First-principles data

## Al5W [P6322, No. 182], (10-10) surface, 12.8 Å film
LDA results
WF: 4.3 eV

## D019 Co3Mo [P63/mmc, No. 194], (10-10) surface, 4.4 Å film
PBE results
WF: 4.6 eV